First-principles data

| Crystal | Symmetry | Case | Theory | Remark | Threshold energy hν for an absorption coefficient of 1 per micron [eV] |
|---|---|---|---|---|---|
| Mn3Nb6O11 | P-3m1 | gap: HSE06, wavelength: 589, thickness: 500 | r2SCAN+U with independent particles and HSE06's gap, where absorption reaches 1 per μm | by direct transitions alone, 0.39 eV above the indirect gap | 1.71 |